Computed values

formula & symmetry & experimental value & theory & result \\
\hline
rocksalt InSe & - & - & LDA & volume per atom 23.9 Å³/atom \\
wurtzite CdS & P6$_3$mc & shear modulus = 15 GPa (hexagonal, polycrystal, 293 K), Young's modulus = 42 GPa, Poisson's ratio = 0.38, longitudinal speed of sound = 4.25 km/s (single crystal, low temperature, resonant Brillouin scattering), transverse speed of sound = 1800 m/s (hexagonal, class 6mm, piezoelectrically stiffened shear mode v4D), Debye temperature = 210 K (300 K) & PET-OMat-S+D3(BJ) (machine-learned potential) & Hill shear modulus 15.85 GPa; E$_{VRH}$ 43.60 GPa; Poisson's ratio from the Hill-averaged bulk and shear moduli 0.376; polycrystalline P-wave velocity 4.092 km s⁻¹; polycrystalline shear wave velocity 1.825 km s⁻¹; elastic Debye temperature θ$_D$ 209.1 K \\